First-principles data

a neutral Al atom interacting with a neutral Ge atom in vacuum (lowest electronic state found) was studied in scalar-relativistic r2SCAN, where its energy of the next electron configuration found above the lowest at 1.3 Å separation equals 0.43 eV, its energy of the next electron configuration found above the lowest at 1.4 Å separation equals 0.80 eV, its energy of the next electron configuration found above the lowest at 1.8 Å separation equals 0.35 eV, its energy of the next electron configuration found above the lowest at 2 Å separation equals 0.28 eV and its energy of the next electron configuration found above the lowest at 2.2 Å separation equals 0.74 eV.
Within DFT-LDA, Zr-doped wurtzite Al0.75Sc0.25N with Zr on 6.25% of cation sites and charge-compensating vacancies on 2.08% of cation sites ((0001) film at +3% biaxial strain, one quasi-random Al32Sc12Zr3N48 cell) (remark: the same calculation in r2SCAN+rVV10 missed its lab check; linear only in small fields; functionals disagree widely) is found to have a k_t^2 of 41.1 %.
[Ni(C2H4NO2)(H2O)4]⁺(aq) = [Ni(C2H4NO2)(OH)(H2O)3](aq) + H⁺(aq) (ligand, in any protonation state: glycinate) was studied in ωB97M-V/SMD//B3LYP-D4 with no outer waters and a literature proton hydration energy (remark: this method missed its lab check; the method's mean absolute error on like measurements is 4.1 log units), where its negative base-10 logarithm of the acid dissociation constant at 25 °C equals 12.8 and its standard Gibbs free energy of reaction at 25 °C equals 73.3 kJ/mol.
A substitutional Mn impurity in c-Si (net spin 4 μB at charge -1 and 5 μB at charge -2) was studied in r²SCAN (remark: one charge would lose its carrier to a band; from an extrapolated curve; such barriers missed their lab check, and real ones can be far lower), where its classical barrier for electron capture at charge state -1 (configuration-coordinate diagram) equals 0.13 eV.